First-principles data

InGaAl2N4 (space group P3m1), Mg substituting for In, 1 in 4 by DFT-PBE => lattice constant a 3.227 Å, lattice constant c 10.64 Å, mean distance from the doped site to its 4 nearest neighbours 2.042 Å, change in volume per atom -1.668 %
In6N5P (space group P3m1), Sn substituting for In (site 6 of 6), 16.7% Sn by DFT-r2SCAN => lattice constant a 3.671 Å, lattice constant c 17.79 Å, mean distance from the doped site to its 4 nearest neighbours 2.177 Å, change in volume per atom 1.392 %
ordered Cd0.5Zn0.5Se (space group No. 160), (11-20) face, 4.1 Å thick by DFT-PBE => electron affinity 3.62 eV
MgCd2Te3 (space group No. 44), (010) face, 13.7 Å thick by HSE06@PBE => electron affinity 3.60 eV
Cs7K5In2As6 (space group Pm) by DFT-PBE => energy of formation -0.39 eV per atom
TlInP2 (space group No. 160) by DFT-PBE => energy of formation -0.02 eV per atom
2H-SiC, (10-10) face, slab thickness 10.7 Å, H-passivated by DFT-PBE => electron affinity 2.19 eV
Bi2InSbTe6 (space group Cm), sheet, 2 layers by PBE+D3 (remark: doubtful) => electron affinity 4.46 eV